First-principles data

r2SCAN ΔSCF on r2SCAN+rVV10 geometries predicts that an F atom (bonded to Hf; one of 3 alike) of intact adsorbed HfF4 on amorphous Al2O3 with 7.2 OH per nm² (coverage 0.90 per nm²) (remark: not checked against measurements; one small patch, and a learned potential made the glass; the surface is metastable, as it has a lower form; a bond of the surface opens) has a chemical shift ΔEb of the fluorine 1s binding energy relative to fluorine bonded to hafnium in HfF4 vapour of -3.43 eV, a F 1s XPS shift due to initial-state effects, relative to Hf-bound F in HfF4 vapor of -2.41 eV and a screening contribution to the F 1s binding energy shift with respect to F bound to Hf in gaseous HfF4 of -1.02 eV.
PBEsol ΔSCF on r2SCAN+rVV10 geometries predicts that an F atom (bonded to H, and to Ru of the surface; donating an H bond to O) of intact adsorbed HF on (0001) face of ruthenium with 25% of its hcp hollows filled by oxygen in a 2×2 superstructure (coverage 0.99 per nm²) (remark: not checked against measurements) has a ΔBE(F 1s) vs. F bonded to H in HF(g) (adsorbate-free surface work function Φ added) of -2.75 eV.
r2SCAN ΔSCF on r2SCAN+rVV10 geometries gives an F atom (bonded to Ta; F-Ta 1.84 Å) of intact adsorbed TaF5 on Si(100)-(2×1), with one H on each dimer atom (coverage 0.85 per nm²) (remark: not checked against measurements) a F 1s CLS (ref. F bonded to Ta in TaF5 gas, heavy-neighbour distance 1.84 Å) of -1.99 eV, an initial-state part of the F 1s shift (relative to F bonded to Ta in gaseous TaF5, 1.84 Å from its heavy neighbour) of -0.29 eV and a final-state (screening) part of the F 1s shift (relative to F bonded to Ta in gaseous TaF5, 1.84 Å from its heavy neighbour) of -1.70 eV.
RPBE ΔSCF on r2SCAN+rVV10 geometries gives an F atom (in F4Mo; bonded to Mo) of reacted MoF6 (split into F4Mo (on Mo) and 2 × F (on Mo)) on clean Mo(110) surface (coverage 0.89 per nm²) (remark: not checked against measurements; other products may be lower) a ΔBE(F 1s) vs. F bonded to Mo in MoF6(g) (adsorbate-free surface work function Φ added) of -4.58 eV.
r2SCAN ΔSCF on r2SCAN+rVV10 geometries predicts that an F atom (bonded to Si of the surface; one of 2 alike) of reacted ClF3 (split into CH3Cl (with CH3 from the slab, with no bond to the surface), CH3F (with CH3 from the slab, with no bond to the surface) and 2 × F (on Si)) on (101) surface of α-cristobalite SiO2 bearing 2.4 trimethylsiloxy and 2.4 OH groups per square nanometer (coverage 0.61 per nm²) (remark: not checked against measurements; one of several forms of this termination; other products may be lower) has a ΔBE(F 1s) relative to the site-averaged value for F bonded to Cl in gas-phase ClF3 of -2.17 eV, an initial-state part of the F 1s shift (relative to F bonded to Cl in gaseous ClF3, the mean over its unlike such atoms) of -2.06 eV and a final-state (screening) part of the F 1s shift (relative to F bonded to Cl in gaseous ClF3, the mean over its unlike such atoms) of -0.11 eV.
r2SCAN ΔSCF on r2SCAN+rVV10 geometries predicts that an F atom (bonded to C; one of 6 alike) of intact adsorbed hexafluoroacetylacetone (enol) on fluorinated (-111) face of monoclinic-phase HfO2 carrying 18.3 fluorine atoms per square nanometer (coverage 0.76 per nm²) (remark: not checked against measurements; the surface is metastable, as it has a lower form; a bond of the surface opens) has a F 1s XPS chemical shift from F in the 1.34 Å F–C bond of gas-phase hexafluoroacetylacetone (Hhfac) of -0.14 eV, an initial-state part of the F 1s shift (relative to F bonded to C in gaseous Hhfac, 1.34 Å from its heavy neighbour) of 0.69 eV and a final-state (screening) part of the F 1s shift (relative to F bonded to C in gaseous Hhfac, 1.34 Å from its heavy neighbour) of -0.83 eV.
r2SCAN ΔSCF on r2SCAN+rVV10 geometries predicts that an F atom (in C4F5; bonded to C; one of 5 alike) of reacted hexafluorobutadiene (split into C4F5 (on Co and Si) and F (on Si)) on bare CoSi2(111), ending in a Si-Co-Si trilayer (coverage 0.91 per nm²) (remark: not checked against measurements; other products may be lower) has a F 1s BE shift (adsorbate-free surface's work function added, ref. C-bound F in C4F6 gas, 1.31 Å from its non-H neighbor) of -4.19 eV, an initial-state part of the F 1s shift (relative to F bonded to C in gaseous C4F6, 1.31 Å from its heavy neighbour, after adding the adsorbate-free surface's work function) of -1.53 eV and a final-state (screening) part of the F 1s shift (relative to F bonded to C in gaseous C4F6, 1.31 Å from its heavy neighbour, after adding the adsorbate-free surface's work function) of -2.66 eV.
r2SCAN ΔSCF on r2SCAN+rVV10 geometries predicts that an F atom (bonded to Hf) of intact adsorbed HfF4 on TiN(111) with a mixed O/OH termination (O:OH = 2:1) filling all sites of the next N layer (coverage 1.08 per nm²) (remark: not checked against measurements; an idealized termination; the hole is probably overscreened in this small cell; a charge-transfer final state, so the main line may lie higher) has a ΔBE(F 1s) vs. F bonded to Hf in HfF4(g) (adsorbate-free surface work function Φ added) of -3.78 eV and an electronic relaxation part of the work-function-corrected fluorine 1s XPS shift vs. F attached to Hf in HfF4 vapour (Φ of the adsorbate-free surface added) of -1.53 eV.
HSE06 ΔSCF on r2SCAN+rVV10 geometries predicts that an F atom (in HF, which has no bond to the surface; bonded to H; accepting an H bond from N, donating an H bond to F) of reacted NF3 (split into N2 (with N from the slab, with no bond to the surface), 2 × F (on Si) and HF (with H from the slab, with no bond to the surface)) on amorphous Si3N4 bearing 4.3 NH2 groups and 4.3 NH groups per square nanometer (coverage 0.86 per nm²) (remark: not checked against measurements; one small patch, and a learned potential made the glass; the surface is metastable, as it has a lower form; other products may be lower) has a chemical shift ΔEb of the fluorine 1s binding energy relative to fluorine bonded to nitrogen in NF3 vapour of -4.63 eV.